1. ZrPdIn₅ (No. 123): r2SCAN meta-GGA ⟨V_Bader⟩(Zr) 17.7 Å^3, ⟨V_Bader⟩(Pd) 20.6 Å^3, ⟨V_Bader⟩(In) 23.4 Å^3
2. Sr₃Rh₂Ga₄ (No. 12): r2SCAN meta-GGA C_abs/V of a small sphere in water (400–700 nm) 23 μm²/μm³, C_abs/V of a small sphere in water (700–1350 nm) 6.1 μm²/μm³